DFT results

Ba₂O₆PbTi in No. 99
functional: DFT-PBEsol
elastic constant C44: 74.58 GPa
Poisson's ratio (Hill average): 0.248
longitudinal speed of sound in a polycrystal: 5.547 km/s
transverse speed of sound in a polycrystal: 3.212 km/s
elastic Debye temperature: 436.7 K

PbRu₄Si₃ in No. 146
functional: MACE-MPA-0 (machine-learned potential)
elastic constant C44: 78.64 GPa
Poisson's ratio (Hill average): 0.293
longitudinal speed of sound in a polycrystal: 5.085 km/s
transverse speed of sound in a polycrystal: 2.752 km/s
elastic Debye temperature: 370.8 K